Calculations on Cu2F5 (C2/c) with r2SCAN yield a 3d-projected electron count per Cu site in the occupied bands of 8.9, an occupied Cu 3d band centre relative to the VBM of -3.21 eV, a 2p-projected electron count per F site in the occupied bands of 5.7 and an occupied F 2p band centre relative to the VBM of -3.71 eV.

Calculations on BaPd2Si (Pmmn) with r2SCAN yield a 5p-projected electron count per Ba site in the occupied bands of 6.0, an occupied Ba 5p band center relative to the Fermi level of -14.11 eV, a 4d-projected electron count per Pd site in the occupied bands of 9.4, an occupied Pd 4d band center relative to the Fermi level of -3.52 eV, a 3p-projected electron count per Si site in the occupied bands of 3.2 and an occupied Si 3p band center relative to the Fermi level of -3.23 eV.

Calculations on BaLaRuIn2 (P4/mmm) with r2SCAN yield a 5p-projected electron count per Ba site in the occupied bands of 5.9, an occupied Ba 5p band center relative to the Fermi level of -14.46 eV, a 5d-projected electron count per La site in the occupied bands of 2.2, an occupied La 5d band center relative to the Fermi level of -2.31 eV, a 4f-projected electron count per La site in the occupied bands of 0.3 and an occupied La 4f band center relative to the Fermi level of -1.29 eV.

With r²SCAN+U, we obtain for CuSn(BO3)2 (P-1) a 3d-projected electron count per Cu site in the occupied bands of 9.2, an occupied Cu 3d band centre relative to the VBM of -3.18 eV, a 5s-projected electron count per Sn site in the occupied bands of 0.7, an occupied Sn 5s band centre relative to the VBM of -7.52 eV, a 5p-projected electron count per Sn site in the occupied bands of 0.9 and an occupied Sn 5p band centre relative to the VBM of -5.07 eV.

With r2SCAN, we obtain for Ca2Pt4Si3Sb (P-4m2) a 5d-projected electron count per Pt site in the occupied bands of 9.1, an occupied Pt 5d band center relative to the Fermi level of -4.21 eV, a 3p-projected electron count per Si site in the occupied bands of 3.0, an occupied Si 3p band center relative to the Fermi level of -4.12 eV, a 5s-projected electron count per Sb site in the occupied bands of 1.6 and an occupied Sb 5s band center relative to the Fermi level of -10.42 eV.

With r2SCAN, we obtain for Pt9Cu3B5 (P-62m) a 5d-projected electron count per Pt site in the occupied bands of 8.9, an occupied Pt 5d band center relative to the Fermi level of -4.14 eV, a 3d-projected electron count per Cu site in the occupied bands of 9.8, an occupied Cu 3d band center relative to the Fermi level of -2.29 eV, a 2p-projected electron count per B site in the occupied bands of 2.5 and an occupied B 2p band center relative to the Fermi level of -5.43 eV.

Calculations on CeZr7O16 (P1) with r2SCAN yield a 2p-projected electron count per O site in the occupied bands of 4.9 and an occupied O 2p band centre relative to the VBM of -2.15 eV.

With r²SCAN+rVV10, we obtain for RbAuI2Br6 (P-1) a 4p-projected electron count per Rb site in the occupied bands of 6.0, an occupied Rb 4p band centre relative to the VBM of -9.63 eV, a 5d-projected electron count per Au site in the occupied bands of 9.2, an occupied Au 5d band centre relative to the VBM of -4.14 eV, a 5p-projected electron count per I site in the occupied bands of 4.9 and an occupied I 5p band centre relative to the VBM of -1.62 eV.

With r2SCAN, we obtain for Ag2In8Ga3 (Cmmm) a 4d-projected electron count per Ag site in the occupied bands of 9.7, an occupied Ag 4d band center relative to the Fermi level of -5.55 eV, a 5s-projected electron count per In site in the occupied bands of 1.2, an occupied In 5s band center relative to the Fermi level of -4.95 eV, a 5p-projected electron count per In site in the occupied bands of 1.8 and an occupied In 5p band center relative to the Fermi level of -3.53 eV.

With r²SCAN+rVV10, we obtain for Rb2ErInBr6 (P21/c) a 4p-projected electron count per Rb site in the occupied bands of 6.0, an occupied Rb 4p band centre relative to the VBM of -10.16 eV, a 5d-projected electron count per Er site in the occupied bands of 1.8, a 5s-projected electron count per In site in the occupied bands of 1.9, an occupied In 5s band centre relative to the VBM of -2.25 eV and a 5p-projected electron count per In site in the occupied bands of 0.9.

Calculations on CsK3Br4 (Cmmm) with r²SCAN+rVV10 yield a 5p-projected electron count per Cs site in the occupied bands of 6.0, an occupied Cs 5p band centre relative to the VBM of -6.19 eV, a 3p-projected electron count per K site in the occupied bands of 6.0, an occupied K 3p band centre relative to the VBM of -11.60 eV, a 4p-projected electron count per Br site in the occupied bands of 5.8 and an occupied Br 4p band centre relative to the VBM of -0.49 eV.

Calculations on CaIrSn (P4/nmm) with r2SCAN yield a 5d-projected electron count per Ir site in the occupied bands of 8.3, an occupied Ir 5d band center relative to the Fermi level of -2.79 eV, a 5s-projected electron count per Sn site in the occupied bands of 1.6, an occupied Sn 5s band center relative to the Fermi level of -7.98 eV, a 5p-projected electron count per Sn site in the occupied bands of 3.3 and an occupied Sn 5p band center relative to the Fermi level of -3.11 eV.

Calculations on Ti3Zn3C (Fd-3m) with r2SCAN yield a 3d-projected electron count per Ti site in the occupied bands of 3.0, an occupied Ti 3d band center relative to the Fermi level of -1.85 eV, a 3d-projected electron count per Zn site in the occupied bands of 9.9, an occupied Zn 3d band center relative to the Fermi level of -7.52 eV, a 2p-projected electron count per C site in the occupied bands of 3.5 and an occupied C 2p band center relative to the Fermi level of -3.41 eV.

Calculations on LiFeGe2O6 (C2/c) with r²SCAN+U yield a 2p-projected electron count per O site in the occupied bands of 5.1 and an occupied O 2p band centre relative to the VBM of -2.65 eV.

With r2SCAN, we obtain for Cs2TeOF4 (Cmcm) a 2p-projected electron count per O site in the occupied bands of 5.0, an occupied O 2p band centre relative to the VBM of -0.69 eV, a 2p-projected electron count per F site in the occupied bands of 5.7 and an occupied F 2p band centre relative to the VBM of -2.81 eV.

With r2SCAN, we obtain for La6CuIn5 (Cmmm) a 5s-projected electron count per In site in the occupied bands of 1.2, an occupied In 5s band center relative to the Fermi level of -5.32 eV, a 5p-projected electron count per In site in the occupied bands of 2.0 and an occupied In 5p band center relative to the Fermi level of -1.39 eV.

With r2SCAN, we obtain for Sc11In9Ga4 (Cmmm) a 4s-projected electron count per Ga site in the occupied bands of 1.2, an occupied Ga 4s band center relative to the Fermi level of -6.78 eV, a 4p-projected electron count per Ga site in the occupied bands of 2.4 and an occupied Ga 4p band center relative to the Fermi level of -2.81 eV.

With r²SCAN+rVV10, we obtain for CsZnScTe2Se (Cmcm) a 5p-projected electron count per Cs site in the occupied bands of 6.0, an occupied Cs 5p band centre relative to the VBM of -8.68 eV, a 3d-projected electron count per Zn site in the occupied bands of 10, an occupied Zn 3d band centre relative to the VBM of -7.04 eV, a 3d-projected electron count per Sc site in the occupied bands of 1.7 and an occupied Sc 3d band centre relative to the VBM of -2.34 eV.

Calculations on C10H15As5Cu2FeI2 (P-1) with r²SCAN+rVV10 yield a 3d-projected electron count per Fe site in the occupied bands of 6.9, an occupied Fe 3d band centre relative to the VBM of -1.24 eV, a 3d-projected electron count per Cu site in the occupied bands of 9.7, an occupied Cu 3d band centre relative to the VBM of -1.92 eV, a 2p-projected electron count per C site in the occupied bands of 3.2 and a 4s-projected electron count per As site in the occupied bands of 1.7.

Calculations on SrFe2AmO6 (Pmn21) with r²SCAN+U yield a 3d-projected electron count per Fe site in the occupied bands of 5.7, an occupied Fe 3d band centre relative to the VBM of -5.56 eV, a 6d-projected electron count per Am site in the occupied bands of 1.3, an occupied Am 6d band centre relative to the VBM of -3.54 eV, a 5f-projected electron count per Am site in the occupied bands of 5.9 and an occupied Am 5f band centre relative to the VBM of -1.23 eV.

Calculations on Ca2Mo3O8 (P63mc) with r²SCAN+U yield a 4d-projected electron count per Mo site in the occupied bands of 3.7, an occupied Mo 4d band centre relative to the VBM of -3.77 eV, a 2p-projected electron count per O site in the occupied bands of 5.0 and an occupied O 2p band centre relative to the VBM of -3.76 eV.

Calculations on NiAuBi3 (P21/m) with r²SCAN+rVV10 yield a 6p-projected electron count per Bi site in the occupied bands of 3.2 and an occupied Bi 6p band center relative to the Fermi level of -3.33 eV.

Calculations on ZnNiVO(PO4)2 (Pnma) with r²SCAN+U yield a 3d-projected electron count per Zn site in the occupied bands of 10, an occupied Zn 3d band centre relative to the VBM of -5.83 eV, a 3d-projected electron count per Ni site in the occupied bands of 8.2, an occupied Ni 3d band centre relative to the VBM of -3.23 eV, a 3d-projected electron count per V site in the occupied bands of 2.9 and an occupied V 3d band centre relative to the VBM of -3.48 eV.

Calculations on C16H12F4N2O3S (P-1) with r²SCAN+rVV10 yield a 2p-projected electron count per C site in the occupied bands of 2.6, an occupied C 2p band centre relative to the VBM of -5.00 eV, a 1s-projected electron count per H site in the occupied bands of 0.6, an occupied H 1s band centre relative to the VBM of -6.00 eV, a 2p-projected electron count per O site in the occupied bands of 4.7 and an occupied O 2p band centre relative to the VBM of -3.26 eV.

With r2SCAN, we obtain for CsRu2As2 (I4/mmm) a 4p-projected electron count per As site in the occupied bands of 3.5 and an occupied As 4p band center relative to the Fermi level of -3.36 eV.

Calculations on SrPdZn2Ge (Imm2) with r2SCAN yield a 4d-projected electron count per Pd site in the occupied bands of 9.5, an occupied Pd 4d band center relative to the Fermi level of -3.10 eV, a 3d-projected electron count per Zn site in the occupied bands of 10, an occupied Zn 3d band center relative to the Fermi level of -7.45 eV, a 4s-projected electron count per Ge site in the occupied bands of 1.7 and an occupied Ge 4s band center relative to the Fermi level of -8.65 eV.

With r²SCAN+U, we obtain for Ba2CrTiO6 (I4/mmm) a 2p-projected electron count per O site in the occupied bands of 5.1 and an occupied O 2p band centre relative to the VBM of -2.35 eV.

Calculations on PbNi(SO4)2 (C2/m) with r²SCAN+U yield a 3p-projected electron count per S site in the occupied bands of 1.2, an occupied S 3p band centre relative to the VBM of -6.38 eV, a 2p-projected electron count per O site in the occupied bands of 4.9 and an occupied O 2p band centre relative to the VBM of -3.17 eV.

Calculations on Eu2H3Br (P-3m1) with r2SCAN yield a 4p-projected electron count per Br site in the occupied bands of 5.3 and an occupied Br 4p band centre relative to the VBM of -6.42 eV.

Calculations on Ag2ZnFeF7 weberite with r²SCAN+U yield a 4d-projected electron count per Ag site in the occupied bands of 10, an occupied Ag 4d band centre relative to the VBM of -0.97 eV, a 3d-projected electron count per Zn site in the occupied bands of 9.9, an occupied Zn 3d band centre relative to the VBM of -4.44 eV, a 3d-projected electron count per Fe site in the occupied bands of 5.5 and an occupied Fe 3d band centre relative to the VBM of -7.29 eV.

With r2SCAN, we obtain for RaMg2(AsO4)2 (R-3) a 4s-projected electron count per As site in the occupied bands of 0.5, an occupied As 4s band centre relative to the VBM of -8.01 eV, a 4p-projected electron count per As site in the occupied bands of 1.2, an occupied As 4p band centre relative to the VBM of -4.38 eV, a 2p-projected electron count per O site in the occupied bands of 5.1 and an occupied O 2p band centre relative to the VBM of -2.04 eV.

Calculations on RbYP4O12 (P21/c) with r2SCAN yield a 4p-projected electron count per Rb site in the occupied bands of 6.0, an occupied Rb 4p band centre relative to the VBM of -8.05 eV, a 4d-projected electron count per Y site in the occupied bands of 1.1, an occupied Y 4d band centre relative to the VBM of -3.39 eV, a 3p-projected electron count per P site in the occupied bands of 1.1 and an occupied P 3p band centre relative to the VBM of -5.41 eV.